compound & symmetry & case & method & remark & result \\
\hline
Ru & P6$_3$/mmc & brittle cleavage along a (0001) sheet of Ni solutes occupying Ru lattice sites, Ni coverage 3.95 atoms nm⁻² or 1 per 4 primitive 1×1 cells, no net cell charge, cleavage through a 2.13 Å interlayer gap & PBEsol on rescaled r2SCAN geometries & not checked against measurements & relaxed W$_{sep}$ (total for the two surfaces) 5.76 J/m2 \\
a-Ga-Zn-O (cation ratio Ga:Zn = 1:5) & - & Ga atom (bonded to 4 O; 3.84 Å from the defect) at interstitial H (charge -1; as a hydroxyl; nearest metals Ga at 2.4 Å, Zn at 2.4 Å, Zn at 2.8 Å, Zn at 3.0 Å and Zn at 3.1 Å) & r²SCAN & not checked against measurements; a learned potential made the glass; metals trap two of the electrons, and in HSE06 such forms are almost never as stable as charge +1; includes a lasting rearrangement of the glass; without the cell's charged background, about 0.2 eV higher per unit of positive charge; with the core hole its sign may differ & initial-state Ga 1s core-level shift (CLS) from the mean Ga binding energy in the defect-free film -0.08 eV; initial-state Ga 1s core-level shift (CLS) from the same atom's binding energy in the pristine structure -0.01 eV \\
diamond cubic Si & - & beryllium on a lattice site, charge -1, spin 1/2, about Cs symmetry, nucleus: Si with 4 Si at 2.36 to 2.37 Å, 5.8 Å from the atom with the most spin & r2SCAN on HSE06 geometries & probably depends on the cell's size & integrated spin magnetization in the atom's Voronoi volume 0.025 electrons \\
the reaction Al(C2H5)2I* → Al(C2H5)I* + C2H5* on Al/Cu-terminated θ-CuAl2(101) & - & - & harmonic transition-state theory on r2SCAN+rVV10//rev-vdW-DF2 & the same calculation in rev-vdW-DF2 missed its lab check on barriers; a bond is so stretched that an adsorbate may be little more than its pieces; the barrier may be far too high, as the path may not begin at the reactant's lowest pose; no saddle was found on the path & decadic logarithm of the forward rate coefficient in s⁻¹ at 200 °C 6.4; decadic logarithm of the forward rate coefficient in s⁻¹ at 300 °C 7.5; decadic logarithm of the forward rate coefficient in s⁻¹ at 400 °C 8.4 \\
aqueous oxidation of the Si-H bond of SiH-H on an edge of a ten-atom cage cut from silicon and capped with H, as on a (100) face (a cluster model of silicon) by H2SO5 & - & 3 extra explicit H2O, preassociated etchant at 1 mol/L, concerted oxidation & r2SCAN-D4/SMD//B3LYP-D4 & this method missed its lab check & free energy of the pre-reaction complex with respect to the isolated reactants at 25 °C 32.5 kJ/mol; ΔG$_{TS}$ relative to separated reactants, Si-O formation, H-O formation, Si-H scission, O-O scission and H transfer, 25 °C 76.2 kJ/mol; ΔG of the product complex vs. separated reactants (25 °C) -391.3 kJ/mol \\
AuAl$_2$ & Fm-3m & aluminum-site iridium, Δμ$_i$ ≤ 0 and vacancy E$_f$ ≥ 0 as the only bounds on the rich limits, no limits from other compounds & optB86b-vdW on r2SCAN geometries & not checked against measurements & solution energy of Ir under Au-rich conditions, relative to bulk Ir 0.95 eV; solution energy of Ir under Al-rich conditions, relative to bulk Ir 1.61 eV \\
reaction Co(iPr-amd)2* → Co(CH3CH(CH2)NC(CH3)NCH(CH3)CH3)(iPr-amd)* + H* on Co/Si-terminated CoSi(100) precovered with 0.6 iPr-amd per nm² & - & 1.56 nm² cell, iPr-amd: N,N'-diisopropylacetamidinate & rev-vdW-DF2 & the barrier may be far too high, as the path may not begin at the reactant's lowest pose & transition-state C–H bond length for the bond being broken 1.57 Å; abs(ν$_{imag}$) at the TS, rigid slab 725 cm-1; net Bader charge of the adsorbate at the transition state -0.45 e; ZPE difference between transition state and initial state -0.12 eV \\
amorphous phase of WO$_3$ & - & reaction W-O + NH3 → W-NH2 + H-O of one molecule with one W-O bond, representative scissile bond of 1.93 Å, attacked W center 6-fold coordinated by O, departing O 2-fold by W with a bond angle of 109° & PBE0-D3(BJ) on r2SCAN+rVV10 geometries & a learned potential made the glass; its cells are open ones, with large voids & computed supercell bandgap at the Γ point prior to insertion of the molecule 4.51 eV; computed reactant-state energy gap of the cell at the Gamma point (molecule alongside) 4.62 eV \\
biaxially strained (+3.0%) clean Si(001)-(2×1) & - & neutral S atom on Si's site, 2.51 nm² simulation cell & rev-vdW-DF2//r2SCAN+rVV10 & r2SCAN+rVV10 missed its lab check; a bare dimer is flat rather than buckled in some state; its electronic state is in doubt; on this stretched face a flat dimer may be lower; the dopant has lost some of that site's bonds; the reference's carrier lies at the surface, so it depends on that one's depth & segregation energy from layer 9 to layer 4 (between dimer rows), negative if favorable -0.28 eV; E$_{seg}$(9→6), negative = favourable -0.24 eV \\
amorphous phase of ZnSnO$_3$ & - & reaction Zn-O + HF → Zn-F + H-O of one molecule with one Zn-O bond, one typical reaction site, bond length 2.09 Å, first shell of the attacked Zn: 5 O, of the leaving O: 2 Sn and 1 Zn at 97° and 122° to the bond & rev-vdW-DF2 on r2SCAN+rVV10 geometries & the same calculation in r2SCAN+rVV10 missed its lab check on reaction energies; a learned potential made the glass; other bonds change too; the search is unsure in glasses with a metal; the molecule falls apart with no barrier; the attacked bond doesn't fully break; includes a lasting rearrangement of the glass & ΔE$_r$ with respect to the isolated gas molecule and the empty glass host (exothermic if < 0) 0.79 eV \\
clean GaAs(110) slab & - & N atom (bonded to 2 C and Zr, and to Ga of the surface) of intact adsorbed ZrCp(NMe2)3, θ = 0.74 nm⁻² & HSE06 ΔSCF on r2SCAN+rVV10 geometries & not checked against measurements & N 1s core-level shift (CLS) vs. gas-phase CpZr(NMe2)3 N bonded to 2 C and Zr, mean of 3 alike atoms 0.45 eV \\
amorphous SiO$_2$ with an amorphous Al$_2$O$_3$ overlayer & - & O atom (bonded to 1 Si at 1.68 Å and 2 Al at 1.89 to 1.91 Å; 2.6 Å from the defect's centre; 0.2 Å into the amorphous SiO2 from the interface) at an O vacancy with added H (charge +1; 1.1 Å into the amorphous Al2O3 from the interface) in a stack & PBEsol ΔSCF on HSE06 geometries & atoms' shifts narrowly missed their lab check; one small model of the interface; includes this model's interface dipole & O 1s chemical shift from the average binding energy in the bulk-like region of the amorphous Al$_2$O$_3$ in the absence of the defect 1.25 eV; ΔE$_{init}$(O 1s) relative to the mean binding energy inside defect-free a-Al$_2$O$_3$ 1.18 eV; ΔBE(O 1s), final-state component, w.r.t. avg. BE inside defect-free a-Al$_2$O$_3$ 0.07 eV \\
hydroxylated hexagonal La2O3(0001), with 10.0 OH per nm² & - & Cl atom (bonded to Hf, and to 2 La of the surface) of intact adsorbed HfCl4, coverage 0.83 per nm² & r2SCAN ΔSCF on r2SCAN+rVV10 geometries & not checked against measurements; one of several forms of this termination; the surface is metastable, as it has a lower form; a bond of the surface opens; a little less sure, as it converged slowly & Cl 2p3/2 binding energy shift relative to Cl bonded to Hf in gas-phase HfCl$_4$ -3.97 eV; final-state term of ΔBE(Cl 2p3/2) vs. gas-phase HfCl$_4$ (reference Cl bonded to Hf) -1.26 eV \\
the reaction SiBrI2* → SiBrI* + I* on Si-terminated Mo5Si3(110) & - & - & r2SCAN+rVV10//rev-vdW-DF2 & the same calculation in rev-vdW-DF2 missed its lab check; the saddle is mainly another motion than the bond's breaking; further bonds break past the saddle & activation barrier relative to the adsorbed reactant 0.16 eV \\
a shorted capacitor of tetragonal (P4mm) PbTiO3 (001) between RuO2-ended SrRuO3(001) electrodes & - & 17 cation planes thick, ending in PbO, cubic perovskite SrRuO3 strained to fit the film, abrupt single-domain model, with Ca in place of all the outermost cations at its top interface, polarized toward the top interface & TASK on r2SCAN+rVV10 geometries & not checked against measurements; sensitive to spin; a band edge is near the Fermi level in r2SCAN+rVV10, so carriers may spill into the film & E$_⊥$ in the film (normal to the film plane, negative if opposing P) -4.6 MV/cm \\
monoclinic ZrO$_2$ & - & oxygen-site fluorine adjacent to zirconium-site gallium, charge -2, on the O site with 3 Zr at 2.05 to 2.16 Å, atom: F with 2 Zr at 2.07 to 2.21 Å, 1 Ga at 2.34 Å and 1 O at 2.46 Å, part of the defect & HSE06 ΔSCF on r2SCAN geometries & such values missed their lab check, which had only other elements & F 1s core-level binding energy shift relative to substitutional F on the O site in charge state +1 -1.57 eV \\